When the (11-20) facet of vanadium tungsten tantalum carbide (VWTaC3) (P3m1) (9.2 Å thick) is calculated with DFT (r2SCAN), the work function φ is 4.18 eV. When Ru4IrNiAl6 (P4mm) is calculated with DFT-LDA, the DOS within ~0.4 eV of E_F is 0.537 states/eV per atom. We ran DFT (PBEsol) on the W-Rh-Zn compound W4Rh5Zn (P4/mmm) and found that its C33 is 428.5 GPa, its C44 is 180.1 GPa, its Poisson's ratio from the Hill-averaged bulk and shear moduli is 0.279, its speed of sound (longitudinal, polycrystalline) is 5.626 km/s, its transverse acoustic velocity v_T in polycrystalline form is 3.113 km/s and its θ_D^el is 426.5 K. When a 2D form of Bi2Sb4S4Te5 (Cm) (2 layers thick) is calculated with r²SCAN+rVV10, the valence band maximum below the vacuum level is 5.12 eV. When Hf2Ti2C3N (R-3m) is calculated with MACE-MPA-0 (machine-learned potential), the minimum optical phonon frequency ω_min at the Γ point (imaginary modes negative) is 111.1 1/cm. When a neutral Rh interstitial in Y3IrRhPtZn3 (P3) (27-atom cell) is calculated with MS1, the DOS within ~0.4 eV of E_F is 0.495 states/eV per atom. When the (10-11) surface of Ag3Ga2 (R-3) (12.0 Å film) is calculated with DFT (PBEsol) (remark: doubtful), the DOS within ~0.2 eV of E_F is 0.302 states/eV per atom. When the (100) facet of Ag-In compound Ag3In (I4/mmm) (6.2 Å thick) is calculated with v2-sregTM, the work function φ is 4.18 eV.